Simulation summary

Formula & Theory & Remark & Result \\
\hline
gas-phase reaction cyclo[CH(CH2CH3)CH2CH2CH2CH2] → cyclo[CH(CH2)CH2CH2CH2CH2] + CH3 & a collision-limit estimate on PBE0-D3(BJ) with Lindemann falloff & not checked against measurements & log10 of an upper bound on the rate constant in s⁻¹ (300 °C, in 100 Pa of N2) -13.8 \\
reaction MoO2Cl2* + Si* → MoO2Cl* + SiCl* on Mo/Si-terminated tetragonal MoSi2(110) & rev-vdW-DF2 & this method missed its lab check & activation barrier from the separately adsorbed reactants 0.91 eV \\